According to the Wannier-Mott model (on r2SCAN's masses and permittivity), monoclinic Cu₂Ga₂Se₃S (C2, no. 5) has a Wannier-Mott exciton radius of 60.9 Å and an exciton binding energy in the hydrogenic Wannier model of 0.013 eV. At the the Wannier-Mott model (on r2SCAN's masses and permittivity) level, tetragonal CuInSi₂As₄ (I-4, no. 82) shows a Wannier-Mott exciton radius of 110.2 Å and an exciton binding energy in the hydrogenic Wannier model of 0.005 eV. At the the Wannier-Mott model (on r2SCAN's masses and permittivity) level, LiBaAs (P-6m2) shows a Wannier-Mott exciton radius of 34.9 Å and an exciton binding energy in the hydrogenic Wannier model of 0.026 eV. At the the Wannier-Mott model (on r2SCAN's masses and permittivity) level, monoclinic Sr₃Ga₂As₄ (C2/c, no. 15) shows a Wannier-Mott exciton radius of 26.3 Å and an exciton binding energy in the hydrogenic Wannier model of 0.030 eV.